Calculated properties

Q: What does PBEsol give for the band of the bend of CH bonded to two C and Hf (mixed with the C-C stretch of CH bonded to two C and Hf; the 4th highest in wavenumber of 6 such; 4 modes per cell) at the reacting site after the step O-H* + HfCp2Cl2 → O-Hf(C5H5)2Cl* + HCl on (101) surface of α-cristobalite SiO2 with 4.9 Q³ silanols/nm² (1.6 nm² supercell) (remark: not checked against measurements; the product may have lower forms; rough, from few k-points)?
A: The infrared band strength per cell, summed over the two in-plane axes is 50 km/mol.